Simulation summary

[PET-MAD, by classical dynamics at 300 K] Rh10GeAs4 (R-3m), temperature: 1600: linear expansion coefficient α at room temperature from uMLIP molecular dynamics = 10.3 ppm/°C